When a Na dopant on a C site in 4H-silicon carbide (polytype 4H, h site, charge q = +3, relaxed off-site into a configuration resembling Na_i–V_C) is calculated with r²SCAN, the distance from Na to C (the 3rd to 4th nearest C among the neighbors of Na and of its starting site) is 2.46 Å, the stretching force constant between Na and C (the 3rd to 4th nearest C among the neighbors of Na and of its starting site) is 1.3 eV/Å², the distance from Na to Si (the 4th nearest Si among the neighbors of Na and of its starting site) is 3.11 Å and the stretching force constant between Na and Si (the 4th nearest Si among the neighbors of Na and of its starting site) is 0.8 eV/Å².

When Fe substituting for Ti with an associated O vacancy at the (100) 180° domain wall in the tetragonal phase of PbTiO3 (a and b lattice-matched to SrTiO3, defect complex of charge +1 at fractional coordinates (0.5, 0.5, 0.5) and (0, 0.5, 0.5) of the nonpolar parent phase, one per 65 Å² of wall, flat-wall motion imposed) is calculated with r2SCAN on r2SCAN+rVV10 geometries (remark: not checked against measurements), the barrier for the same area of wall without the defect is 0.330 eV.